PET-OMAD-S+D3(BJ) (machine-learned potential) predicts that a (100) slab of tetragonal Ga5P4Sb (I-4) (8.8 Å film) has a surface energy of 1.26 J/m².

r2SCAN meta-GGA gives a (100) slab of tetragonal RhCu3 (I4/mmm) (7.3 Å film) a surface energy of 1.95 J/m².

HSE06 hybrid DFT predicts that a (0001) slab of hexagonal MoGe2 (P6222) (11.2 Å film) (remark: doubtful: it includes the strain energy of another functional's geometry) has a surface energy of 1.63 J/m².

DFT (PBEsol) predicts that a (110) slab of tetragonal Mg2STe (I-42d) (8.6 Å film) has a surface energy of 0.46 J/m².

PET-OMat-S (machine-learned potential) predicts that the (100) surface of LuFe2Si2 (I4/mmm) (5.8 Å film) has a surface energy of 2.21 J/m².

CHGNet 0.3.0 (machine-learned potential) predicts that a (001) slab of tetragonal NiPt (I41/amd) (7.6 Å film) has a surface energy of 1.43 J/m².

SevenNet-0 (machine-learned potential) gives the (100) surface of MgHgS2 (Pna21) (7.1 Å film) a surface energy of 0.29 J/m².

MS1 predicts that a (010) slab of monoclinic SrHOBr (C2/m) (8.5 Å film) (remark: doubtful: it includes the strain energy of another functional's geometry) has a surface energy of 0.38 J/m².

r2SCAN meta-GGA predicts that the (100) surface of K2ZnF4 (I4/mmm) (10.2 Å film) has a surface energy of 0.44 J/m².

HSE12s gives a (100) slab of monoclinic TlSbF6 (C2/m) (7.6 Å film) (remark: doubtful: it includes the strain energy of another functional's geometry) a surface energy of 0.05 J/m².

r2SCAN meta-GGA predicts that a (101) slab of tetragonal SrNi2Ge2 (I4/mmm) (15.3 Å film) has a surface energy of 1.05 J/m².

HSE06 hybrid DFT predicts that a (010) slab of orthorhombic ZrTaC2 (Pmmn) (9.1 Å film) (remark: doubtful: it includes the strain energy of another functional's geometry) has a surface energy of 1.55 J/m².